When Ni2O12Pb2TlV3 (I4_1/acd) (temperature: 300) is calculated with Boltzmann equation in PET-OMat, on a structure that the potential relaxed and DFT didn't, the mean phonon thermal conductivity κ_ph at 300 K from the Peierls-Boltzmann equation with a learned interatomic potential is 0.93 W/(m K), the κ_ph at 300 K along the most thermally conductive direction, from the BTE using a machine learning potential (MLP) is 1.02 W/(m K), the κ_L along the lowest-κ direction at 300 K (MLIP, BTE) is 0.74 W/(m K), the κ_L,max/κ_L,min at 300 K (MLIP, BTE) is 1.38, the isotropic average of κ_l at 300 K in the absence of isotopic disorder (MLFF-based Boltzmann transport calculation) is 0.93 W/(m K) and the MLIP-predicted mean relative line width of the phonon modes at 300 K from the Peierls-Boltzmann equation is 5.30 %. We ran r2SCAN+rVV10 on Ba2Cu3 intermetallic (R-3m) and found that its elastic shear modulus is 10 GPa and its Young's modulus E is 28 GPa. We ran r2SCAN on Al3ClK2O12Si3Tl2 (P23) and found that its average volume per atom is 18 A^3/atom. When Ba3BeTe2S3 (P63/mcm) is calculated with r2SCAN+rVV10, the calculated bandgap energy is 0.0 eV. When BaF5Sb (Pbcm) is calculated with HSE06, the calculated bandgap energy is 6.1 eV. We ran r2SCAN+rVV10 on ClF3Si (R3m) and found that its mass per unit volume is 2.22 g/cc, its ΔE vs. competing phases is 16 meV per atom and its cohesion energy is 4.67 eV/atom. When nickel palladium oxide (NiPd3O4) (Cmmm) is calculated with r2SCAN+U, the heat of formation is -0.7 eV/atom. We ran r2SCAN on BaPd intermetallic (Fm-3m) and found that its mass per unit volume is 6.02 g/cc, its cohesion energy is 3.53 eV/atom and its DOS(E_F) is 0.024 per eV per atom. When HgKSbTe3 (P2_1/c) is calculated with r2SCAN, the calculated minimum direct band gap is 1.37 eV. When F3NO (R3m) is calculated with r2SCAN+rVV10, the mass per unit volume is 2.09 g/cc, the ΔE vs. competing phases is 14 meV per atom and the cohesion energy is 2.65 eV/atom. We ran r2SCAN on F9Li5Mg2O2Sr2 (P4mm) and found that its K_0 is 85 GPa. We ran r2SCAN on vanadium molybdenum selenide (V2MoSe) (P4/nmm) and found that its mass per unit volume is 7.09 g/cc, its ΔE vs. competing phases is 228 meV per atom, its cohesion energy is 4.74 eV/atom and its DOS(E_F) is 0.71 per eV per atom.